alpha-Al2O3 (space group R-3c), Ag on Al's site, charge -1, spin 1/2, about C1 symmetry, nucleus: Ag with 6 O at 2.02 to 2.31 Å, part of the defect and with the most spin by DD-PBE0 on HSE06 geometries (remark: transition-metal guests' couplings missed their lab check; the orbital term is left out, and may be large) -> isotropic ¹⁰⁷Ag hyperfine coupling a 107 MHz, axial ¹⁰⁷Ag hyperfine coupling b (A∥ = a + 2b) -38.2 MHz